Computed values

a free-standing (110) film of 8 cation layers cut from monoclinic (P21/c) Hf0.5Zr0.5O2, Hf and Zr in alternate planes, with 1 × (3 O replaced by 2 N) on each face per 38 Å² cell by r2SCAN+rVV10 (remark: not checked against measurements) → average bond length in cation layer 7 from the surface with the higher vacuum level 2.141 Å, average bond length in cation layer 8 from the surface with the higher vacuum level 2.053 Å